First-principles data

Within DFT (PBE), V(O)^{0} (site 4 of 4) in Mg2GeO4 in Imma (28-atom cell, from the pure elements) is found to have a ΔE_f of 4.05 eV.

the S (11-20) surface in Pm-3m (8.9 Å film) was studied in PBEsol+D3(BJ), where its electron work function equals 5.07 eV. As measured, S (Fddd) has a work function of 5.4 eV.

Within DFT (PBE), Co(i)^{0} in YCoGa5 in P4/mmm (28-atom cell, from the pure elements) is found to have a ΔE_f of 0.64 eV.

Within DFT (PBE), CrMo3FeCoB4 in Pm is found to have a mean bond length at the Mo site for 6-fold coordination of 2.319 Å and a mean bond length at the Cr site for 6-fold coordination of 2.241 Å.